Relaxed structures from a DFT study of O on As's site at the Al core of the 30° Shockley partial in AlAs (F-43m)

They can include metastable forms and reference structures, such as a clean host or a free molecule. Learned potentials proposed many of the starting structures, and made any amorphous part.

The defect in the dipole's cell (Al288As287O, charge +1), relaxed in r2SCAN:
576
Lattice="21.4726 -19.6914 0.9582 20.3661 19.6914 -0.876 0 0 16.0645" pbc="T T T"
As 12.517 9.425 -0.356
Al 28.77 10.234 -0.316
As 17.216 6.143 -0.199
As 24.188 6.129 -0.183
Al 26.502 6.938 -0.244
Al 19.542 6.952 -0.171
As 19.515 9.41 -0.176
As 26.468 9.396 -0.237
Al 14.863 10.212 -0.228
Al 21.836 10.225 -0.178
As 14.906 12.669 -0.173
Al 24.149 13.499 -0.173
As 21.834 12.684 -0.137
Al 17.228 13.507 -0.128
As 24.165 15.959 -0.094
Al 15.234 0.42 0.036
As 17.27 15.967 -0.045
Al 19.604 16.806 -0.031
As 12.99 -0.458 0.126
Al 13.012 -2.923 0.281
As 29.357 -6.952 0.39
As 31.744 -3.632 0.398
Al 10.744 -6.309 0.466
Al 31.696 -6.111 0.538
As 10.775 -3.897 0.472
As 8.401 -7.015 0.595
Al 6.098 -2.9 0.715
Al 34.082 -2.849 0.891
As 6.147 -0.426 0.853
Al 3.907 0.444 0.961
As 41.264 -0.421 1.065
Al 38.96 0.408 1.128
As 34.216 -0.401 1.243
As 4.234 2.888 1.212
Al 6.594 3.687 1.278
As 6.654 6.148 1.379
Al 34.548 3.738 1.465
As 34.589 6.189 1.507
As 32.24 3.012 1.618
Al 8.999 6.934 1.562
Al 29.957 7 1.644
Al 11.351 10.252 1.637
As 11.436 2.824 1.668
As 13.704 6.144 1.72
As 27.673 6.112 1.743
As 29.941 9.447 1.671
As 9.594 -0.613 1.759
Al 27.741 3.642 1.774
Al 13.76 3.684 1.788
As 20.706 6.135 1.843
Al 16.041 6.949 1.801
Al 23.024 6.949 1.824
As 16.028 9.407 1.792
As 22.993 9.406 1.825
Al 18.355 10.227 1.834
Al 25.309 10.218 1.778
As 25.298 12.675 1.818
As 30.096 -0.44 1.877
As 25.429 2.846 1.864
As 18.454 2.863 1.889
Al 20.773 3.678 1.893
As 18.372 12.688 1.882
Al 20.693 13.51 1.887
Al 23.054 16.804 1.944
As 23.266 -0.426 2.01
Al 18.604 0.41 2.045
Al 25.574 0.391 1.959
As 20.733 15.971 1.973
Al 23.426 -2.878 2.145
As 16.3 -0.41 2.1
Al 11.783 0.407 2.054
As 18.752 -16.821 2.208
Al 21.069 -15.989 2.172
As 21.142 -13.529 2.249
Al 21.145 -6.148 2.245
As 21.101 -3.691 2.163
As 28.112 -3.699 2.246
Al 16.435 -2.869 2.206
Al 16.53 -12.693 2.306
Al 23.465 -12.71 2.258
As 16.535 -10.237 2.332
As 23.493 -10.248 2.285
Al 18.849 -9.422 2.286
Al 25.82 -9.434 2.329
As 18.828 -6.964 2.267
As 25.818 -6.973 2.296
As 14.138 -3.706 2.308
Al 30.422 -2.829 2.284
Al 32.22 0.662 2.286
Al 14.183 -6.167 2.351
Al 28.146 -6.156 2.367
Al 9.56 -3.015 2.4
As 30.498 -10.278 2.48
Al 11.897 -9.455 2.463
As 11.882 -7.006 2.497
As 32.856 -6.963 2.569
Al 7.239 -6.205 2.615
As 7.248 -3.753 2.674
Al 7.496 0.416 2.741
Al 35.199 -6.173 2.769
As 35.261 -3.715 2.874
Al 37.608 -2.889 2.94
As 2.836 -0.423 2.977
Al 0.544 0.419 3.034
As 37.821 -0.435 3.125
Al 35.524 0.373 3.22
As 7.816 2.826 3.272
As 35.665 2.854 3.441
Al 33.438 6.994 3.535
Al 10.186 3.594 3.612
As 10.181 6.078 3.6
Al 31.147 3.826 3.654
As 31.106 6.257 3.651
Al 12.511 6.941 3.711
As 12.515 9.417 3.671
Al 28.782 10.244 3.693
As 14.938 2.867 3.839
As 28.89 2.86 3.793
As 17.212 6.133 3.823
As 24.195 6.132 3.824
Al 19.539 6.949 3.848
Al 26.507 6.95 3.752
As 19.516 9.41 3.844
As 26.476 9.408 3.769
Al 14.852 10.228 3.788
Al 21.839 10.227 3.84
As 14.873 12.693 3.831
Al 24.164 13.509 3.846
Al 28.985 0.389 3.905
As 21.949 2.856 3.903
Al 17.275 3.676 3.883
Al 24.256 3.675 3.864
As 21.846 12.69 3.884
Al 17.207 13.508 3.892
As 24.207 15.975 3.927
As 19.794 -0.42 4.04
As 26.686 -0.42 4.011
Al 22.092 0.402 4.006
As 17.255 15.968 3.995
Al 19.586 16.803 3.999
Al 15.08 0.416 4.077
As 22.218 -16.811 4.174
Al 17.601 -15.995 4.232
Al 24.549 -15.984 4.185
As 17.61 -3.695 4.205
As 24.574 -3.699 4.192
Al 19.916 -2.875 4.159
Al 26.887 -2.864 4.202
As 12.743 -0.424 4.192
As 17.67 -13.531 4.301
As 24.626 -13.523 4.27
Al 19.985 -12.707 4.265
Al 26.959 -12.71 4.335
As 20.003 -10.245 4.293
Al 22.323 -9.429 4.288
As 15.358 -6.975 4.343
As 22.308 -6.969 4.265
Al 17.667 -6.152 4.277
Al 24.63 -6.157 4.284
Al 12.956 -2.88 4.302
As 13.074 -10.255 4.439
As 26.996 -10.243 4.351
Al 15.38 -9.429 4.352
As 29.347 -6.949 4.405
As 31.72 -3.596 4.355
Al 29.33 -9.429 4.461
Al 10.692 -6.15 4.49
Al 31.673 -6.085 4.522
As 10.644 -3.657 4.503
As 8.396 -6.994 4.608
Al 6.166 -2.897 4.73
As 6.43 -0.43 4.822
Al 34.09 -2.845 4.863
Al 4.087 0.413 4.95
Al 32.283 0.676 4.871
As 41.216 -0.425 5.101
Al 38.925 0.415 5.17
As 4.262 2.871 5.22
As 34.417 -0.438 5.263
Al 6.611 3.678 5.277
As 6.662 6.143 5.383
Al 34.571 3.758 5.471
As 34.597 6.204 5.528
As 32.281 3.002 5.636
Al 9.002 6.938 5.571
As 11.394 2.798 5.713
Al 29.953 7.023 5.673
As 29.94 9.464 5.691
Al 11.345 10.273 5.651
Al 13.736 3.669 5.821
Al 27.7 3.712 5.769
As 13.687 6.141 5.754
As 27.658 6.163 5.761
Al 16.03 6.947 5.818
Al 23.032 6.943 5.837
As 16.017 9.409 5.805
As 22.997 9.4 5.839
Al 25.313 10.207 5.794
As 25.297 12.664 5.838
As 30.26 -0.349 5.911
As 18.466 2.86 5.902
As 25.406 2.867 5.881
Al 20.783 3.674 5.907
As 20.714 6.131 5.856
Al 18.349 10.226 5.852
As 18.363 12.688 5.896
Al 20.687 13.51 5.9
As 23.219 -0.422 6.042
Al 18.623 0.407 6.028
Al 25.507 0.414 5.988
As 20.722 15.972 5.996
Al 23.049 16.809 5.953
As 16.325 -0.419 6.051
As 18.745 -16.816 6.229
Al 21.064 -15.985 6.192
As 21.062 -3.696 6.189
Al 16.443 -2.875 6.205
Al 23.365 -2.874 6.165
Al 30.421 -2.774 6.234
As 21.14 -13.525 6.267
Al 16.538 -12.687 6.325
Al 23.462 -12.7 6.276
As 23.493 -10.239 6.301
Al 18.849 -9.421 6.307
Al 25.82 -9.427 6.347
As 18.825 -6.964 6.291
As 25.817 -6.962 6.311
Al 21.141 -6.153 6.269
As 14.144 -3.712 6.285
As 28.105 -3.666 6.251
Al 11.654 0.396 6.275
As 16.537 -10.232 6.355
Al 11.9 -9.457 6.447
As 11.887 -7.009 6.444
Al 14.189 -6.17 6.351
Al 28.14 -6.134 6.375
As 30.498 -10.274 6.492
As 32.832 -6.936 6.576
Al 7.237 -6.219 6.643
Al 9.535 -3.011 6.636
As 7.229 -3.771 6.727
Al 35.179 -6.159 6.788
As 35.209 -3.697 6.905
As 2.864 -0.414 6.929
Al 37.567 -2.879 6.968
Al 0.566 0.419 7.012
Al 7.365 0.445 6.964
As 37.773 -0.422 7.176
As 9.537 -0.602 7.258
Al 35.484 0.445 7.29
As 7.779 2.868 7.31
As 35.665 2.897 7.47
Al 10.164 3.622 7.644
Al 31.122 3.779 7.636
As 10.173 6.106 7.621
Al 33.435 7.003 7.555
As 31.115 6.223 7.657
Al 12.498 6.981 7.736
As 12.493 9.475 7.71
Al 28.773 10.235 7.716
Al 28.972 0.513 7.802
As 14.966 2.865 7.848
As 28.839 2.94 7.787
As 17.22 6.142 7.834
As 24.189 6.132 7.849
Al 26.501 6.944 7.792
As 26.47 9.4 7.796
Al 14.848 10.235 7.803
As 14.87 12.698 7.837
As 21.946 2.855 7.929
Al 17.288 3.687 7.893
Al 24.255 3.678 7.895
Al 19.546 6.95 7.86
As 19.519 9.407 7.855
Al 21.84 10.221 7.853
As 21.837 12.68 7.896
Al 17.202 13.515 7.907
Al 24.151 13.495 7.86
As 24.167 15.956 7.94
As 26.701 -0.393 7.99
Al 22.063 0.401 8.044
As 17.209 15.975 8.031
Al 19.567 16.807 8.024
As 19.757 -0.417 8.072
Al 15.237 0.42 8.069
As 22.224 -16.812 8.186
Al 24.557 -15.983 8.191
As 17.592 -3.689 8.231
As 24.53 -3.698 8.197
Al 19.902 -2.871 8.193
Al 26.813 -2.842 8.164
As 12.993 -0.457 8.159
Al 17.611 -15.987 8.259
As 17.675 -13.525 8.322
As 24.63 -13.522 8.278
Al 19.989 -12.704 8.285
Al 26.965 -12.716 8.345
As 20.01 -10.243 8.311
Al 22.329 -9.427 8.309
As 22.317 -6.967 8.286
Al 24.64 -6.156 8.306
Al 17.655 -6.148 8.297
As 31.697 -3.6 8.35
Al 13.017 -2.922 8.313
As 26.996 -10.246 8.366
Al 15.369 -9.424 8.371
As 15.342 -6.966 8.363
As 29.334 -6.95 8.413
As 13.055 -10.233 8.459
Al 29.328 -9.43 8.473
Al 10.747 -6.308 8.498
Al 31.649 -6.088 8.547
As 10.779 -3.895 8.504
As 8.404 -7.014 8.627
Al 6.099 -2.899 8.747
Al 34.037 -2.799 8.9
As 6.147 -0.424 8.887
Al 3.908 0.449 8.997
As 41.265 -0.422 9.109
As 34.228 -0.372 9.241
Al 38.964 0.406 9.174
As 4.237 2.894 9.246
Al 6.597 3.698 9.312
As 6.66 6.165 9.412
Al 34.554 3.741 9.513
As 34.593 6.191 9.546
As 32.236 3.045 9.64
Al 9.004 6.958 9.598
Al 30.017 -2.624 9.712
As 11.439 2.827 9.701
As 13.706 6.152 9.75
Al 29.957 7.008 9.683
As 29.941 9.453 9.707
Al 11.324 10.355 9.703
As 9.596 -0.611 9.791
Al 13.762 3.689 9.819
Al 27.722 3.68 9.847
As 27.667 6.14 9.796
Al 16.042 6.957 9.829
As 16.026 9.417 9.815
Al 25.312 10.215 9.814
As 30.057 -0.272 9.853
As 18.459 2.862 9.922
As 25.419 2.863 9.91
Al 20.776 3.677 9.928
As 20.71 6.133 9.875
Al 23.028 6.947 9.86
As 22.997 9.404 9.857
Al 18.356 10.228 9.862
As 18.366 12.688 9.905
As 25.302 12.672 9.85
Al 20.69 13.507 9.915
Al 25.548 0.411 10.009
As 20.73 15.968 10.003
Al 23.052 16.805 9.973
As 16.304 -0.413 10.133
As 23.251 -0.42 10.057
Al 11.785 0.409 10.087
Al 18.607 0.409 10.081
As 18.751 -16.823 10.25
Al 21.07 -15.988 10.21
As 21.084 -3.691 10.212
As 27.962 -3.701 10.241
Al 16.439 -2.87 10.242
Al 23.397 -2.87 10.214
As 21.146 -13.526 10.284
Al 16.532 -12.692 10.343
Al 23.47 -12.704 10.294
As 23.501 -10.241 10.321
Al 18.849 -9.422 10.321
As 18.827 -6.964 10.302
As 25.832 -6.961 10.338
Al 21.143 -6.149 10.285
As 14.141 -3.705 10.341
Al 32.256 0.702 10.289
As 16.536 -10.236 10.367
Al 25.829 -9.425 10.368
Al 14.184 -6.166 10.384
Al 28.17 -6.159 10.409
Al 9.564 -3.014 10.431
As 30.501 -10.242 10.515
Al 11.898 -9.453 10.497
As 11.883 -7.004 10.53
Al 7.242 -6.206 10.647
As 32.793 -6.797 10.666
As 7.253 -3.754 10.704
Al 35.175 -6.155 10.785
Al 7.499 0.42 10.772
As 35.079 -3.705 10.962
Al 37.502 -2.885 11.017
As 2.836 -0.421 11.011
Al 0.545 0.423 11.073
As 37.795 -0.44 11.163
Al 35.477 0.303 11.287
As 7.819 2.832 11.303
As 35.643 2.804 11.49
Al 10.187 3.6 11.642
As 10.183 6.089 11.629
Al 33.436 6.993 11.571
Al 31.147 3.823 11.694
As 31.105 6.254 11.688
Al 12.51 6.955 11.732
As 12.516 9.439 11.688
Al 28.782 10.244 11.731
As 28.899 2.839 11.84
As 17.213 6.134 11.849
Al 26.506 6.954 11.809
As 26.475 9.411 11.812
Al 14.856 10.239 11.813
As 14.868 12.703 11.848
As 14.941 2.862 11.865
As 21.948 2.858 11.944
Al 17.276 3.676 11.913
Al 24.254 3.679 11.915
As 24.194 6.135 11.865
Al 19.54 6.949 11.878
As 19.518 9.408 11.87
Al 21.84 10.226 11.87
As 21.848 12.687 11.909
Al 17.204 13.503 11.917
Al 24.166 13.508 11.875
Al 28.99 0.358 11.975
As 17.242 15.962 12.014
As 24.213 15.975 11.95
Al 19.578 16.805 12.019
As 19.795 -0.419 12.081
As 26.687 -0.416 12.051
Al 15.081 0.413 12.108
Al 22.091 0.405 12.057
As 22.225 -16.805 12.21
Al 24.558 -15.969 12.218
As 17.61 -3.695 12.246
As 24.598 -3.695 12.243
Al 19.916 -2.874 12.211
As 12.744 -0.425 12.223
Al 17.582 -16.016 12.272
As 17.663 -13.546 12.335
As 24.644 -13.503 12.303
Al 19.979 -12.713 12.298
As 20.004 -10.249 12.326
Al 22.325 -9.428 12.323
As 22.315 -6.966 12.3
Al 17.665 -6.152 12.312
Al 24.64 -6.154 12.329
Al 12.957 -2.881 12.334
Al 26.914 -2.846 12.295
Al 26.98 -12.673 12.368
As 27.042 -10.191 12.386
Al 15.379 -9.43 12.386
As 15.357 -6.976 12.376
As 13.073 -10.256 12.474
Al 29.386 -9.334 12.497
As 29.47 -6.803 12.455
Al 10.691 -6.149 12.523
As 10.644 -3.657 12.535
As 8.396 -6.994 12.642
Al 31.811 -5.764 12.725
Al 6.171 -2.897 12.757
As 6.433 -0.429 12.851
Al 32.286 0.661 12.88
Al 33.822 -3.094 13.04
Al 4.091 0.417 12.98
O 32.05 -3.893 13.101
As 41.202 -0.423 13.132
Al 38.905 0.407 13.207
As 34.324 -0.612 13.292
As 4.266 2.875 13.251
Al 6.613 3.684 13.307
As 6.667 6.152 13.414
Al 34.565 3.745 13.508
As 34.593 6.192 13.561
Al 9.005 6.949 13.598
As 11.394 2.795 13.74
As 32.278 2.979 13.669
Al 29.952 7.013 13.713
As 29.938 9.456 13.727
Al 11.354 10.268 13.674
Al 13.737 3.662 13.843
Al 27.724 3.67 13.831
As 13.693 6.13 13.766
As 27.665 6.132 13.805
Al 16.032 6.945 13.843
As 16.023 9.407 13.827
Al 25.309 10.211 13.831
As 30.357 -0.551 13.866
As 18.462 2.862 13.935
As 25.417 2.857 13.923
Al 20.778 3.677 13.943
As 20.71 6.133 13.89
Al 23.027 6.946 13.875
As 22.993 9.402 13.873
Al 18.353 10.223 13.878
As 18.37 12.683 13.917
As 25.295 12.667 13.872
Al 20.692 13.509 13.925
Al 25.53 0.404 14.048
As 20.737 15.97 14.004
Al 23.059 16.81 13.973
As 16.323 -0.419 14.085
As 23.236 -0.427 14.084
Al 18.62 0.409 14.064
Al 21.061 -15.985 14.224
As 21.087 -3.693 14.231
As 28.299 -3.675 14.24
Al 30.778 -3.017 14.214
Al 16.438 -2.876 14.241
Al 23.404 -2.879 14.228
As 18.741 -16.824 14.262
As 21.141 -13.524 14.298
Al 23.465 -12.696 14.307
As 23.504 -10.235 14.332
Al 18.848 -9.423 14.339
As 18.826 -6.964 14.323
As 25.839 -6.956 14.345
Al 21.143 -6.15 14.302
As 14.141 -3.714 14.319
Al 11.653 0.393 14.306
Al 16.533 -12.693 14.357
As 16.535 -10.237 14.387
Al 25.834 -9.419 14.38
Al 14.187 -6.172 14.384
Al 28.166 -6.129 14.415
As 30.505 -10.256 14.522
Al 11.896 -9.458 14.48
As 11.884 -7.011 14.477
As 32.878 -6.938 14.63
Al 7.236 -6.218 14.675
Al 9.533 -3.011 14.668
As 7.227 -3.77 14.758
Al 35.224 -6.188 14.854
As 35.233 -3.739 14.955
Al 37.578 -2.881 14.986
As 2.865 -0.414 14.954
Al 0.566 0.42 15.038
Al 7.364 0.443 14.994
As 37.732 -0.425 15.203
As 9.536 -0.603 15.29
Al 35.407 0.382 15.31
As 7.778 2.865 15.339
As 35.649 2.851 15.494
As 10.172 6.098 15.645
Al 33.428 6.997 15.584
Al 10.162 3.616 15.671
Al 31.124 3.745 15.68
As 31.114 6.197 15.69
As 28.883 2.802 15.808
Al 12.507 6.947 15.752
Al 29.085 0.329 15.85
As 14.962 2.864 15.878
Al 17.283 3.688 15.924
Al 24.256 3.674 15.928
As 26.757 -0.434 16.018
As 21.945 2.855 15.961
As 19.759 -0.416 16.103
Al 22.067 0.4 16.076
As 22.226 -16.812 16.214
Al 24.558 -15.984 16.221
As 24.649 -3.691 16.223
Al 19.905 -2.872 16.222
Al 26.999 -2.875 16.222
Al 17.593 -16.004 16.286
As 24.631 -13.523 16.309
Al 19.983 -12.709 16.315
As 20.01 -10.246 16.34
Al 22.33 -9.426 16.338
As 22.323 -6.964 16.313
Al 17.653 -6.148 16.328
Al 24.648 -6.149 16.335
As 17.593 -3.689 16.262
As 17.667 -13.537 16.351
Al 26.966 -12.717 16.378
As 27.002 -10.248 16.399
Al 15.366 -9.427 16.402
As 15.341 -6.968 16.395
As 13.051 -10.238 16.489
Al 29.335 -9.428 16.512
